DFT results

Task: estimate the r2SCAN+rVV10 result for C23H12OS2 (C2).
Answer: average Bader volume per C atom 10.5 Å^3, average Bader volume per H atom 6.4 Å^3, average Bader volume per O atom 17.0 Å^3 and average Bader volume per S atom 23.6 Å^3

Task: estimate the r2SCAN+rVV10 result for C6H12Cl4N2O2Sn (P-1).
Answer: average Bader volume per N atom 16.7 Å^3, average Bader volume per H atom 5.2 Å^3, average Bader volume per Sn atom 12.9 Å^3, average Bader volume per C atom 8.0 Å^3, average Bader volume per O atom 15.2 Å^3 and average Bader volume per Cl atom 32.9 Å^3